DFT results

HfIr2Zn in Fm-3m, (110)-oriented surface, 4.4-Å-thick slab by r2SCAN -> mean distance to the nearest neighbour 2.591 Å, distance between the film's outermost nuclei 2.403 Å, shortest distance between two atoms 2.575 Å
LaPt in Fm-3m, (110)-oriented surface, 4.2-Å-thick slab by r2SCAN -> mean distance to the nearest neighbour 2.806 Å, distance between the film's outermost nuclei 2.069 Å, shortest distance between two atoms 2.806 Å